| Formula | Symmetry | Theory | Result |
|---|---|---|---|
| CaGdCuSe2S | Cmcm | r²SCAN shifted to the HSE06 gap | index of refraction along a at a wavelength of 589 nm 2.89; index of refraction along b at a wavelength of 589 nm 2.83; nc(589 nm) 2.84 |
| RbHfH2Cl8 | P-1 | r²SCAN+rVV10 | effective mass of electrons 15.00 m₀ |
| Hf2Ga3Al3 | Pmmm | r2SCAN | ΔEf -0.4 eV per atom |
| AlCrWO6 | P-31c | r²SCAN+U | modulus of the Cr atomic spin moment with SO coupling 2.48 μ_B |